An H atom (of a hydroxyl; nearest O at 0.966 and 2.43 Å; its O has Zn at 1.96 Å (which has 4 O), Zn at 2.10 Å (4 O), Zn at 2.20 Å (5 O)) at interstitial H (charge -1; as a hydroxyl; nearest metals Zn at 2.5 Å, Zn at 2.5 Å, Zn at 2.7 Å, Zn at 3.2 Å and Zn at 3.6 Å) in amorphous InGaZnO4 with a low mass density of 5.53 g cm⁻³ was studied in r²SCAN (remark: such values missed their lab check, which had only other elements; a learned potential made the glass; it may ionize in a larger cell; metals trap two of the electrons, and in HSE06 such forms are almost never as stable as charge +1; includes a lasting rearrangement of the glass), where its ²H C_Q equals 0.304 MHz and its quadrupolar asymmetry parameter η_Q equals 0.01.